compound, space group, functional, result
ZrAg2Au, "I-4m2, #119", r2SCAN meta-GGA, distance between nearest silver atoms 2.90 Å; shortest Zr–Ag distance 2.90 Å; shortest Zr–Au distance 2.90 Å
C18H15AlCl3P, "P-1, #2", r²SCAN+rVV10, shortest C–H distance 1.08 Å; distance between nearest carbon atoms 1.39 Å; shortest C–P distance 1.80 Å; shortest Al–Cl distance 2.12 Å